First-principles data

formula & symmetry & expt. & theory & result \\
\hline
AlMgNa2F7 & #74 & density 2.97 g/cm³ (weberite, calculated from unit cell, X-ray cell) & r²SCAN & crystal density 2.99 g/cm³; decomposition energy (negative if stable) -4 meV per atom; atomization energy per atom 4.82 eV/atom \\
NaCl-type ThSb & - & - & PBE & crystal density 9.09 g/cm³; atomization energy per atom 5.40 eV/atom; electronic density of states at the Fermi level N(EF) 0.81 per eV per atom \\